First-principles data

Within PBEsol, a neutral vacancy on the C sublattice (VC) (next to 1 Ge and 3 Sn) in ordered Sn₀.₅Ge₁.₅C (P3m1) (24-atom host supercell) is found to have a density of states within about 0.4 eV of the Fermi energy of 0.220 states/eV per atom.

Sn-site Sb (SbSn) (site 1 of 2) in MoReSn₂S₈ (P1) (1/6 substitution) was studied in LDA, where its density of states within about 0.4 eV of the Fermi energy equals 0.342 states/eV per atom.

O-site B (BO) in Fe₃AuO (Cmcm) (1/6 substitution) was studied in r²SCAN+rVV10, where its density of states within about 0.4 eV of the Fermi energy equals 0.491 states/eV per atom, its electron spin polarization in an energy window around E_F equals -52.83 %, its net spin magnetic moment per cell equals 55.96 Bohr magnetons and its maximum spin magnetic moment on a single atom equals 3.260 Bohr magnetons.

Within r2SCAN, Cu substituting for Pd in Fe3PtPdNi3 (P4mm) (1 in 4) is found to have a density of states within about 0.4 eV of the Fermi energy of 0.737 states/eV per atom, an electron spin polarization in an energy window around E_F of -62.02 %, a net spin magnetic moment per cell of 47.22 Bohr magnetons and a maximum spin magnetic moment on a single atom of 3.213 Bohr magnetons.

Within HSEsol, Hf substituting for Nb (next to 1 C and 4 N) in AlNbCN (P3m1) (1 in 12) is found to have a density of states within about 0.4 eV of the Fermi energy of 0.130 states/eV per atom.

B substituting for Si (next to 3 Ge and 1 Sn) in Si2GeSn (R-3m) (1 in 16) was studied in r²SCAN+rVV10, where its density of states within about 0.4 eV of the Fermi energy equals 0.096 states/eV per atom.

Within r2SCAN, a neutral vacancy on the Ti sublattice (VTi) in TiNiSi₄ (C2/m) (36-atom host supercell) is found to have a density of states within about 0.4 eV of the Fermi energy of 0.325 states/eV per atom.

Se-site Cl (ClSe) (next to 2 Cu and 2 Rh) in Cu₂RhSe₄ (P2/m) (1/16 substitution) was studied in HSE06, where its density of states within about 0.4 eV of the Fermi energy equals 0.270 states/eV per atom.